Simulation summary

| Crystal | System | Functional | Remark | Adsorption energy (negative if bound) [eV] |
|---|---|---|---|---|
| CH$_{2}$F$_{2}$ adsorbate on the (101) surface of α-cristobalite SiO$_{2}$ bearing 2.4 Me3SiO– and 2.4 OH groups per nm² | molecularly adsorbed at 0.61 per nm² | r2SCAN+rVV10 | not checked against measurements; one of several forms of this termination | -0.46 |
| trisilylamine adsorbed on Mo(110), with half a layer of O in threefold hollows (2×1) | coverage 0.89 per nm², intact | r2SCAN+rVV10 | not checked against measurements; at best metastable, as a reacted form is lower in r2SCAN+rVV10 | -1.04 |
| bis(1-dimethylamino-2-propoxo)nickel adsorbed on hydroxylated α-Al2O3(0001), with 15.3 bridging OH per nm² | molecularly adsorbed at 0.73 per nm² | HSE06-D3//r2SCAN+rVV10 | not checked against measurements | -1.46 |
| SiMeCl3 adsorbed on bare Rh(111) | molecularly adsorbed at 1.01 per nm² | rev-vdW-DF2 | the same calculation in r2SCAN+rVV10 missed its lab check; at best metastable, as a reacted form is lower in r2SCAN+rVV10 | -0.62 |